Computed values

r2SCAN run on orthorhombic Cs2CoH5 (Fmm2, orthorhombic) finished: magnetic moment = 0.00 μ_B/atom
r2SCAN+rVV10 run on orthorhombic KMn2PS (Cmcm, orthorhombic) finished: magnetic moment = 0.00 μ_B/atom
r2SCAN run on KYb3N (P63/mmc) finished: magnetic moment = 0.04 μ_B/atom
r2SCAN run on orthorhombic ScAl (Cmcm, orthorhombic) finished: magnetic moment = 0.17 μ_B/atom
r2SCAN run on Ca4U2O9 (C2/c) finished: magnetic moment = 0.00 μ_B/atom
HSE06 run on rhombohedral CaSnSe2 (R-3m, rhombohedral) finished: magnetic moment = 0.00 μ_B/atom
r2SCAN run on hexagonal NbMoSi4 (P6_422, hexagonal) finished: magnetic moment = 0.00 μ_B/atom
r2SCAN run on trigonal La8Ge3I8 (P-3m1, trigonal) finished: magnetic moment = 0.00 μ_B/atom